DFT results

Task: estimate the PBE0 result for Ca3Al2Si3O12 (space group Ia-3d).
Answer: formation energy -3.16 eV/atom
Experimentally, it has a formation enthalpy of -3.4317 eV/atom (grossular, 298 K).